DFT results

- CuPt-ordered AlGaAs2, In(Ga) center, site fraction 1/7: r2SCAN+D3(BJ) (remark: doubtful: it includes the strain energy of another functional's geometry) substitution energy 0.22 eV
- TiZrSi4 (F222), Hf(Zr) center, 25% Hf substitution: DFT (PBE) density of states within about 0.4 eV of the Fermi level 0.353 states/eV per atom
- rhombohedral Sb2Se3 (R-3m), sheet, 2 layers: PBE+D3(BJ) (remark: doubtful: the gap is so narrow that the bands may be inverted) mean electron effective mass 0.11 m_e
- AlGa3AsN3 (Pm): DFT (PBE) density of states within about 0.4 eV of the Fermi level 0.057 states/eV per atom
- Mo2WNbS8 (P3m1), Va(Mo)^{×} center (site 1 of 2), supercell size: 36 atoms, reference: pure elements: PET-OMat-S (machine-learned potential) (remark: doubtful: it includes the strain energy of another functional's geometry) formation energy 6.07 eV
- HfVSe4 (P21/c): HSE06 hybrid DFT calculated band gap 0.00 eV
- InGa3Se4, Zn substituting for In in a sheet, 1 in 4: HSE06 hybrid DFT (remark: doubtful) ionization energy 6.00 eV
- AuPd (R-3m), (11-20) face, film thickness 9.8 Å: DFT (PBE) (remark: doubtful) density of states within about 0.2 eV of the Fermi level 0.788 states/eV per atom